First-principles data

MnCrGeO₆ (space group Pmn2₁, orthorhombic) / r2SCAN+U / formation energy -1.93 eV/atom
CrSnF₄ (space group R3, rhombohedral) / PBE / formation energy -2.18 eV/atom
YNi₄Sn (space group P6/mmm, hexagonal) / r²SCAN / formation energy -0.33 eV/atom
Mn(CN)₂ (space group P4̄3m, cubic) / r²SCAN / formation energy 0.12 eV/atom; vs experiment: Mn(CN)2 (Pn-3m): formation enthalpy 60.7 kJ/mol (single crystal, 298 K)
CoPdO₄ (space group Fdd2, orthorhombic) / r²SCAN / formation energy -0.74 eV/atom
Ba₂TiVO₆ (space group Fm3̄m, cubic) / r²SCAN / formation energy -3.17 eV/atom
KBiS₂ (space group R3̄m, rhombohedral) / r²SCAN / formation energy -0.93 eV/atom
RuNF₂ (space group C222₁, orthorhombic) / r²SCAN / formation energy -1.07 eV/atom
LaSbTe (space group Pnma, orthorhombic) / PBE / formation energy -1.25 eV/atom
Ac5SbSe4 (space group I4/mmm) / r2SCAN+rVV10 / formation energy -2.02 eV/atom
sphalerite (ZnS) / PBE / formation energy -0.82 eV/atom; vs experiment: formation enthalpy -202.9 kJ/mol (sphalerite, 298 K)
MnVO₃ (space group Cc, monoclinic) / r2SCAN+U / formation energy -2.27 eV/atom
SrCaCoH₅ (space group Imm2, orthorhombic) / r²SCAN / formation energy -0.53 eV/atom
HfO₂ (space group P4/nmm, tetragonal) / optB86b-vdW / formation energy -3.50 eV/atom; vs experiment: HfO2 (phase not stated): formation enthalpy -273.6 kcal/mol (298.15 K, combustion calorimetry)
SmRu2SiC (space group Cmcm) / PBE / formation energy -0.59 eV/atom
Rb₂ThUO₆ (space group P4/mmm, tetragonal) / r²SCAN / formation energy -3.13 eV/atom